Compound	Symmetry	Case	Method	Remark	Density of states within about 0.2 eV of the Fermi energy [states/eV per atom]
Au3Cu2	-	(001) film, about 13 Å thick ({111} on the underlying tetragonal axes)	r2SCAN meta-GGA	doubtful	0.294
La3AgAl3Ge2	P-62m	-	HSE03	-	0.406
tetragonal Ta5VMo4(1 1 0) surface	#123	6.8 Å film	HSE06 hybrid DFT	-	0.843
NbRh8	I4/mmm	(110) surface, 11.4 Å film	r2SCAN meta-GGA	-	1.277
tetragonal HfCu4Zn4(1 0 0) surface	#139	12.6 Å film	DFT (PBEsol)	-	0.402
orthorhombic NbCoAl(0 0 1) surface	#62	10.9 Å film	DFT (PBEsol)	-	0.771
tetragonal Ca2CuO2Cl2(1 0 0) surface	#139	3.8 Å film	DFT (PBEsol)	-	0.216
EuCrO3	Pnma	(001) surface, 8.0 Å film	r2SCAN meta-GGA	not the ground state; doubtful: a label or description may not fit the structure that was computed	0.588